According to HSE, an O vacancy holding one H in amorphous In-Ga-Zn oxide (In:Ga:Zn = 4:1:1) (mean over sites) (remark: a learned potential made the glass; not checked against measurements) has a reaction energy (eV/H) for vacancy filling from gaseous H2, empty q = +2, filled q = +1, Fermi level pinned at the CBM, negative = favorable of 0.14 eV.